Computed values

La3BiO6 [C2/c], (001) surface; r2SCAN; surface energy σ: 0.50 J/m^2
W4Re [Fmmm], (001) surface; r2SCAN; surface energy σ: 3.26 J/m^2
Cu3VTe3Se [R3m], (10-11) surface; r2SCAN (remark: may be polar); surface energy σ: 0.53 J/m^2
CaCu₂V₂O₈ (111) [P2₁/c, no. 14]; r²SCAN+U; surface energy σ: 0.64 J/m^2
Co₇Pd₂₄Pb (110) [Pm-3m, no. 221]; r2SCAN; surface energy σ: 1.65 J/m^2
BaPd₃Bi₂ (40-1) [C2/m, no. 12]; r2SCAN; surface energy σ: 0.73 J/m^2
Sr23MgHf4O32 [Cmmm], (001) surface; r2SCAN; surface energy σ: 0.64 J/m^2
bismuth arsenide (11-20) [R3m, no. 160]; r²SCAN+D4; surface energy σ: 0.70 J/m^2
orthorhombic LaYO3 [Pnma], (110) surface; r²SCAN+rVV10; surface energy σ: 1.52 J/m^2
Mg₁₅CdTa₈N₂₄ (010) [P1, no. 1]; r2SCAN; surface energy σ: 1.29 J/m^2
Zn16Si16Sb31P [C2], (20-1) surface; r2SCAN (remark: may be polar); surface energy σ: 0.72 J/m^2
PaSc₃Ru₃ (10-11) [R3m, no. 160]; r2SCAN; surface energy σ: 1.54 J/m^2
Cu₈In₇RhSe₈S₈ (110) [C2, no. 5]; r2SCAN; surface energy σ: 0.49 J/m^2
Bi₃OTe₃ (11-21) [P6₃/m, no. 176]; r²SCAN+rVV10 (remark: perhaps lowered by a distortion); surface energy σ: 0.35 J/m^2
LiAg₃Au₃ (21-30) [P6₃/m, no. 176]; r2SCAN; surface energy σ: 0.88 J/m^2
InGe2Sb [I-42d], (101) surface; r²SCAN+rVV10; surface energy σ: 0.76 J/m^2
AgSn₈W₇O₃₂ (110) [P1, no. 1]; r2SCAN (remark: perhaps lowered by a distortion); surface energy σ: 0.42 J/m^2
potassium sulphate (001) [Pnma, no. 62]; r2SCAN; surface energy σ: 0.29 J/m^2
CuHgTe₂ (101) [I-42d, no. 122]; r²SCAN+rVV10; surface energy σ: 0.45 J/m^2
SrSb₂ (011) [P2₁/m, no. 11]; r²SCAN+rVV10 (remark: perhaps lowered by a distortion); surface energy σ: 0.59 J/m^2
NbPd6Au5 [Cmmm], (132) surface; RPBE; surface energy σ: 0.96 J/m^2
La₃Ni (011) [Pnma, no. 62], without spin polarization; r²SCAN+rVV10; surface energy σ: 0.98 J/m^2
MnGe₂Se₄ (001) [P2₁/m, no. 11]; r²SCAN+rVV10; surface energy σ: 0.18 J/m^2
V5GeSi2 [I4/mcm], (213) surface; PBEsol; surface energy σ: 2.45 J/m^2